Calculated properties

Calculations on a 4-layer stack of GaS in AbbA CaaC AbbA BaaB stacking (sites lettered from the bottom, anions in capitals) with r2SCAN+rVV10 yield a lattice constant (fixed at the lone layer's) of 3.576 Å.
With rev-vdW-DF2, we obtain for parallel bilayer GaSe-type InS, AbbA BccB to AbbA CaaC sliding pathway (sites lettered from the bottom, anions in capitals) (remark: not checked against measurements) a lattice constant (fixed at the lone layer's) of 3.880 Å, a change in the electrostatic potential step (vacuum above minus below) of -19.2 mV, a switchable 2D polarization (half the magnitude of the change in the vertical dipole per area) of 0.085 pC/m, a peak interlayer shear stress of 343 MPa, a 2D elastic constant C11 of one layer of 59.4 N/m and a 2D elastic constant C12 of one layer of 16.8 N/m.
Calculations on a parallel bilayer of GaSe-type AlS on PtS2 sliding from AbC AbbA to AbC BccB stacking (sites lettered from the bottom, anions in capitals, strained to a common lattice) with rev-vdW-DF2 (remark: not checked against measurements) yield a lattice constant of 3.556 Å, a change in the electrostatic potential step (vacuum above minus below) of -135.5 mV, a switchable 2D polarization (half the magnitude of the change in the vertical dipole per area) of 0.600 pC/m and a peak interlayer shear stress (out of AbC AbbA stacking) of 416 MPa.
Calculations on a bilayer of GaSe-type Ga2SSe (Se-Ga-Ga-S from the bottom) on GaSe sliding from AbbA BccB to AbbA CaaC stacking (sites lettered from the bottom, anions in capitals, strained to a common lattice) with DFT (LDA) (remark: not checked against measurements) yield a lattice constant of 3.662 Å, a change in the electrostatic potential step (vacuum above minus below) of 60.6 mV, a switchable 2D polarization (half the magnitude of the change in the vertical dipole per area) of 0.268 pC/m, a sliding barrier (out of AbbA CaaC stacking) of 13.82 meV per unit cell, a sliding barrier per area (out of AbbA CaaC stacking) of 1.190 meV/Å² and a sliding barrier (out of AbbA BccB stacking) of 13.32 meV per unit cell.
With DFT (LDA), we obtain for a parallel bilayer of CdI2-type ZnCl2 on GaS sliding from AbbA BcA to AbbA CaB stacking (sites lettered from the bottom, anions in capitals, strained to a common lattice) (remark: not checked against measurements) a lattice constant of 3.508 Å, a change in the electrostatic potential step (vacuum above minus below) of 18.3 mV, a switchable 2D polarization (half the magnitude of the change in the vertical dipole per area) of 0.081 pC/m, a sliding barrier (out of AbbA BcA stacking) of 10.81 meV per unit cell, a sliding barrier per area (out of AbbA BcA stacking) of 1.015 meV/Å² and a sliding barrier (out of AbbA CaB stacking) of 9.00 meV per unit cell.
With optB86b-vdW, we obtain for a bilayer of GaSe-type GaInS2 (S-In-Ga-S from the bottom) on GaSe-type GaInS2 (S-Ga-In-S from the bottom) sliding from AbbA BccB to AbbA CaaC stacking (sites lettered from the bottom, anions in capitals) (remark: not checked against measurements) a lattice constant (fixed at the lone layer's) of 3.724 Å, a change in the electrostatic potential step (vacuum above minus below) of 6.7 mV, a switchable 2D polarization (half the magnitude of the change in the vertical dipole per area) of 0.030 pC/m, a peak interlayer shear stress of 297 MPa, a 2D elastic constant C11 of one layer of 70.1 N/m and a 2D elastic constant C12 of one layer of 18.3 N/m.
With rev-vdW-DF2, we obtain for a bilayer of H-MoSeTe (Se-Mo-Te from the bottom) sliding from AbA BaB to AbA CbC stacking (sites lettered from the bottom, anions in capitals) (remark: not checked against measurements) a lattice constant (fixed at the lone layer's) of 3.409 Å, a change in the electrostatic potential step (vacuum above minus below) of -55.3 mV and a switchable 2D polarization (half the magnitude of the change in the vertical dipole per area) of 0.245 pC/m.
Calculations on a CuInP₂S₆-type monolayer of CuInP₂Se₆ (at +4% biaxial strain, relaxed from a polar start, dipole pointing up) with DFT (PBEsol) (remark: not checked against measurements) yield a lattice constant of 6.621 Å, a thickness between its outer atomic planes of 3.45 Å, an out-of-plane 2D polarization (positive upward) of 2.92 pC/m, an electrostatic potential step (vacuum above minus below) of 0.330 V and a mean in-plane 2D stress (positive if tensile) of 2.42 N/m.